When a regular As–As bond with an extra H near the interface of As-terminated In$_{0.5}$Ga$_{0.5}$As(001) capped by Al$_{2}$O$_{3}$ (1.2 Å into the In0.5Ga0.5As from interface 2, the lower As-terminated (001) face of In0.5Ga0.5As against Al2O3) is calculated with TASK (remark: one site in one model; the passivant doesn't stay bonded at the defect; includes a wider rearrangement of the stack; the same calculation in HSE06 missed its lab check), the energy of the +1/-1 transition level relative to the valence-band edge of In$_{0.5}$Ga$_{0.5}$As is 0.43 eV.